Calculations on an O atom (bonded to 1 In, 2 Ga and 2 Zn; to 2 Ga and 3 Zn without the defect; 3.49 Å from the defect) at interstitial H (charge -1; as H on metal; nearest metals Zn at 1.6 Å, Ga at 2.0 Å, Zn at 3.0 Å, Zn at 3.1 Å and In at 3.2 Å) in a-InGaZnO4 at a low density of 5.53 g/cm³ with r2SCAN (remark: not checked against measurements; a learned potential made the glass; usually not the lowest form at this charge; without the cell's charged background, about 0.2 eV higher per unit of positive charge; with the core hole its sign may differ) yield an initial-state O 1s binding energy relative to the average for oxygen in the defect-free film of -0.20 eV and an initial-state O 1s core-level binding energy shift relative to the same atom in the defect-free structure of -0.05 eV.